1. Ga₃InN₃As(010) surface [Cm], film thickness 5.2 Å: HISS calculated E_gap 1.78 eV
2. NbTi₂(001) surface [I4/mmm], film thickness 4.4 Å: HSE06 calculated E_gap 0.00 eV; vs measured: bulk NbTi2 (phase not stated): band gap 0 eV (a metal, no gap)